First-principles data

compound	case	method	remark	Mo 3d5/2 binding energy (referenced to the Fermi level, calibrated to one measured line) [eV]	Mo 3d5/2 BE shift from the substrate signal [eV]
adsorbate-free Mo(110)	surface Mo atom (bonded to 10 Mo, and to O of the adsorbate; 0.1 Å above the adsorbate-free surface's top heavy atom; one of 2 alike) beside intact adsorbed SiPh(OMe)3, coverage 0.65 per nm²	PBEsol ΔSCF on r²SCAN+rVV10 geometries	its lab check passed, but had no case like this	227.82	-0.07